Computed values

1. ScGa3 (P6_3/mmc, hexagonal): r²SCAN minimum Ga–Ga interatomic distance 2.74 Å, closest Sc–Ga contact distance 2.90 Å